{"formula": "Sn₄Ni₄Cu₆AgIn", "sg": "C2/m", "xc": "PET-OMat-S (machine-learned potential)", "cell volume per atom [Å^3/atom]": 15}
{"formula": "Rh₂CrTe₄", "sg": "C2/m", "xc": "MACE-MPA-0 (machine-learned potential)", "cell volume per atom [Å^3/atom]": 23}